{"formula": "monoclinic cesium thallium potassium sulfide (CsTl3K4S4)", "sg": "Pm", "xc": "DFT-PBEsol", "remark": "doubtful: the cell and its end members may not have kept one structure", "ΔH_mix relative to CsKS (Pnma) and TlKS (Pnma) [meV per atom]": 15.30}